Computed values

compound	case	functional	remark	result
Si(001)-(2×1):H with a single Ge atom directly beneath the reaction site	reaction Si3H8(g) + H* → SiH3* + Si2H6(g) (exchange with a surface group; the molecule's Si atom gives one of its own H atoms to the leaving group, and takes the surface's) at a surface Si atom, lateral cell area of 2.36 nm²	ωB97M-V//r²SCAN+rVV10	not checked against measurements; a higher saddle may lie on the way; a lower path may exist	ΔE‡ (from the adsorbed state) 1.96 eV; E_TS − E(separated reactants) 1.35 eV; reverse barrier from the adsorbed products 2.03 eV; max(E_j − E_i) over all states i and later states j of the reaction path, including the desorbed state 1.96 eV
glassy Al2SiO5	reaction Si-O + NH3 → Si-NH2 + H-O of one molecule with one Si-O bond, for one 1.61 Å Si–O bond chosen for a low-energy transition state, attacked Si bonded to 4 O, leaving O bonded to 1 Si and 1 Al with a bond angle of 122°	r²SCAN+rVV10	barely checked against measurements; a learned potential made the glass; other bonds change too; probably about 0.2 eV too low, to judge by coupled cluster on molecules; the search is unsure in glasses with a metal; includes the molecule's move from another atom, where it may react more easily; the attacked bond doesn't fully break	E_act with respect to the molecule's most favorable state next to the bond 1.25 eV
bare tungsten(110)	reaction C6H9* + H2O → hexyne + OH* at a full inhibitor layer of 3-hexyne (bound by hexyne → C6H9* + ½ H2; 3.4 per nm²), slab cell with a surface area of 1.48 nm²	rev-vdW-DF2//r²SCAN+rVV10	r2SCAN+rVV10 missed its lab check on layers' densities and losses	barrier height measured from the adsorbed state 0.17 eV; energy of the transition state with respect to the separated reactants -0.11 eV; reaction energy with the products still adsorbed, referenced to the separated reactants -1.01 eV; reaction energy between isolated reactants and isolated products 2.11 eV; byproduct desorption energy, E_des 3.11 eV
α-cristobalite SiO2(101) with 4.9 single silanols per nm²	etch step (*O)3SiBr + H2O(g) → (*O)3Si(OH) + HBr(g) (H2O replacing Br), 1.63 nm² cell	RPBE//r²SCAN+rVV10	r2SCAN+rVV10 missed its lab check on barriers; a higher saddle may lie on the way	barrier height ΔE‡ above the adsorbed pre-reaction complex 1.20 eV; energy of the transition state with respect to the infinitely separated reactants 0.90 eV; reverse barrier from the adsorbed products 1.20 eV
hydroxylated monoclinic ZrO2(-111), with 4.5 bridging OH per nm²	reaction C6H11O* + H2 → C6H12O + H* at a full inhibitor layer of 3-hexyne (bound by hexyne + H* → C6H11*; 3.0 per nm²), 1.33 nm² cell	HSE06-D3(BJ)//r²SCAN+rVV10	r2SCAN+rVV10 missed its lab check on layers' densities and losses; a higher saddle may lie on the way	barrier height measured from the adsorbed state 1.25 eV; energy of the transition state with respect to the separated reactants 1.18 eV
amorphous Al2O3 with 7.2 OH per nm²	reaction HfCp2Cl2 → Hf(C5H5)2Cl* + Cl* (HfCp2Cl2 = dichlorobis(cyclopentadienyl)hafnium), 1.11 nm² cell	HSE06-D3(BJ)//r²SCAN+rVV10	r2SCAN+rVV10 missed its lab check on barriers; one patch of a glass that a learned potential made; the slab has a lower form	barrier height measured from the adsorbed state 0.19 eV; energy of the transition state with respect to the separated reactants -1.33 eV
bare Pt(111)	reaction EtOH → C2H5O* + H* (by C-H scission; EtOH = ethanol), 1.07 nm² cell	r²SCAN+rVV10	this method missed its lab check on barriers; its electronic state is in doubt	barrier height measured from the adsorbed state 0.58 eV; energy of the transition state with respect to the separated reactants -0.25 eV
pristine TiN(100)	reaction Si(nPr)(OMe)3 → C6H15O3Si* + H* (by C-H scission, with the H going to the surface's N; Si(nPr)(OMe)3 = trimethoxy(propyl)silane), slab cell with a surface area of 1.16 nm²	r²SCAN+rVV10	this method missed its lab check on barriers; crowded by its periodic images	barrier height measured from the adsorbed state 1.45 eV; energy of the transition state with respect to the separated reactants -0.86 eV
bare Au(111)	etch step HBr(g) → Br (on 3 Au) + H (on 1 Au) (HBr breaking its H-Br bond), 1.16 nm² cell	rev-vdW-DF2//r²SCAN+rVV10	not checked against measurements	barrier height measured from the adsorbed state 0.26 eV; E_TS − E_separated reactants 0.02 eV; reverse barrier 0.31 eV; effective barrier, defined as the largest rise from any state to a later state 0.26 eV
Si(111) surface with each topmost Si atom bonded to one H atom	etch step (*Si)SiHF2 + H2O(g) → *SiH + SiHF2(OH)(g) (H2O breaking the last Si-Si back bond), 1.15 nm² slab model	RPBE//r²SCAN+rVV10	r2SCAN+rVV10 missed its lab check on barriers	barrier height ΔE‡ above the adsorbed pre-reaction complex 1.35 eV; energy of the transition state with respect to the infinitely separated reactants 1.38 eV; reverse barrier from the adsorbed products 2.34 eV; max(E_later − E_earlier) over all pairs of states on the reaction pathway, desorption included 1.38 eV
AlN(10-10) with Al-NH2 and N-H surface groups, one on each top Al and N atom	reaction N-H* + N-AlMeCl* → (N)2AlCl* + CH4 (later ligand exchange; following N-H* + AlMe2Cl → N-AlMeCl* + CH4; the grafted Al is bonded to one N and one NH2 of the surface), lateral cell area of 0.93 nm²	RPBE//r²SCAN+rVV10	r2SCAN+rVV10 missed its lab check on barriers; may be largely strain	ΔE‡ 1.50 eV; reverse barrier from the adsorbed products 1.46 eV
glassy CaMgSi2O6	reaction Si-O + H2O → Si-OH + H-O of one molecule with one Si-O bond, at the bond with the lowest-energy activated complex found	rev-vdW-DF2 on r²SCAN+rVV10 geometries	barely checked against measurements; a learned potential made the glass; probably about 0.2 eV too low, to judge by coupled cluster on molecules; the search is unsure in glasses with a metal; includes the molecule's move from another atom, where it may react more easily	E_act with respect to the molecule's most favorable state next to the bond 0.31 eV